First-principles data

| compound | symmetry | system | functional | remark | result |
|---|---|---|---|---|---|
| tetragonal Sn2HgMgAs4 | I-4 | (123) slab | r²SCAN+rVV10 | - | surface energy γ 0.71 J m-2 |
| CuPdSe2 | Pmna | - | HSE06 | - | calculated electronic band gap 0.00 eV |
| rhombohedral ScYN2 | R-3m | - | an optimally tuned hybrid with spin-orbit coupling | - | calculated electronic band gap 0.73 eV |
| hexagonal AlPm3 | P63/mmc | - | r2SCAN | - | density ρ 6.66 g cm⁻³; formation energy with respect to competing phases -10 meV per atom; electronic density of states at the Fermi level N(EF) 0.92 per eV per atom |
| tetragonal BeLiAs | P4/nmm | (001) slab | r²SCAN+rVV10 | - | E_vac − E_VBM 3.27 eV |
| LiPdGa2 | Fm-3m | (110) surface | r2SCAN | - | surface energy γ 0.80 J m-2 |
| scheelite-type MoBaO4 | - | - | r²SCAN+U+rVV10 | - | magnetization M 0.00 μB per atom |
| tetragonal Al3TaZr4 | I4/mcm | compare: elements | PBEsol | - | volume V from the PBE functional revised for solids (PBEsol) 19.30 A^3/atom; E_f (PBEsol) -0.361 eV atom⁻¹; highest PBEsol on-site magnetic moment 0.00 μB |
| cubic In5Dy3O12 | Ia-3d | - | HSE06+D3 | 4f moments left out | magnetization M 0.00 μB per atom |
| monoclinic Fe6ZnHgCa8Si16O48 | C2 | - | r²SCAN+U | the magnetic order is undecided | maximum on-site magnetic moment 3.49 μB; net magnetization 0.10 T; FM stabilisation energy against the most favourable competing order -1 meV per magnetic atom |
| orthorhombic Ag5PtCa6 | Cmmm | (111) slab | r2SCAN | perhaps lowered by a distortion | surface energy γ 0.66 J m-2 |
| A15 BiNb3 | - | - | r2SCAN | - | density ρ 10.54 g cm⁻³; formation energy with respect to competing phases -5 meV per atom; crystal binding energy relative to isolated atoms 5.42 eV atom⁻¹; electronic density of states at the Fermi level N(EF) 0.31 per eV per atom |
| orthorhombic CuSe3Br | Pmna | - | r²SCAN+rVV10 | - | shear modulus G 14 GPa; Young's modulus 35 GPa |
| C15 LaMg2 | Fd-3m | (210) surface | r2SCAN | - | surface energy γ 0.95 J m-2 |
| rhombohedral VNb15Ba24O64 | R3m | - | r2SCAN | - | magnetization M 0.00 μB per atom |
| VPd3 | Pm-3m | - | r2SCAN | - | enthalpy of formation -0.27 eV atom⁻¹ |
| CaSiP2 | P41212 | - | HSEsol | - | magnetization M 0.00 μB per atom |
| monoclinic In3PTe3 | Cm | - | r2SCAN | - | density ρ 5.40 g cm⁻³; formation energy with respect to competing phases 23 meV per atom; crystal binding energy relative to isolated atoms 2.90 eV atom⁻¹ |
| hexagonal Pd5La | P6/mmm | (10-11) slab | r2SCAN | - | surface energy γ 1.51 J m-2 |
| tetragonal W2Nb2Ta | I4/mmm | (001) slab | r2SCAN | - | r2SCAN E_ads(H2, molecular) -0.19 eV |
| tetragonal Y2SiTe | I41/amd | - | r²SCAN+rVV10 | - | ⟨γ⟩_Wulff 0.80 J m-2; area fraction of the dominant facet family in the Wulff shape 47 %; equilibrium crystal shape (ECS) flatness 1; elongation of the crystal's equilibrium form 1.12; degree of sphericity of the equilibrium crystal habit 0.864; ΔEf (5 nm particle) -1.073 eV atom⁻¹ |
| triclinic Hg3Mg8SrS12 | P1 | (001) slab | r2SCAN | - | surface energy γ 0.47 J m-2 |
| tetragonal Al2MgGeN4 | I-42m | Na in an interstitial position | r²SCAN, against HSE06's band edges | - | donor depth below Ec 0.50 eV; EA − EV 4.21 eV; trap depth of the deepest defect level, relative to the nearest band edge 0.50 eV |
| tetragonal SnZnCu2S4 | I-4 | (101) slab | r2SCAN | may be polar | surface energy γ 0.56 J m-2 |
| cubic C2N2 | Pa-3 | - | r²SCAN+rVV10 | - | enthalpy of formation 0.73 eV atom⁻¹ |
| trigonal Ga2Mn2Si | P-3m1 | - | r2SCAN | - | lowest antisite pair formation energy 0.17 eV |
| rhombohedral Sr3Ba3Sb2N2 | R-3m | - | r2SCAN | - | density ρ 5.11 g cm⁻³; formation energy with respect to competing phases 46 meV per atom; crystal binding energy relative to isolated atoms 3.67 eV atom⁻¹ |
| tetragonal Sn3Ba5 | I4/mcm | (102) slab | r2SCAN | - | work function 2.49 eV |
| orthorhombic Al3CoLaSi | Pmma | - | r2SCAN | the magnetic order is undecided | maximum on-site magnetic moment 0.33 μB; net magnetization 0.06 T; absolute value of the spin polarization at EF 22 %; FM stabilisation energy against the most favourable competing order 3 meV per magnetic atom |
| monoclinic SbC2N2H5F6 | P21/c | - | r²SCAN+rVV10 | - | enthalpy of formation -1.27 eV atom⁻¹ |
| orthorhombic V3TiC | Pnma | (101) slab | r2SCAN | - | surface energy γ 2.39 J m-2 |
| CaNi2O4 | Cmcm | - | r2SCAN | - | enthalpy of formation -1.68 eV atom⁻¹ |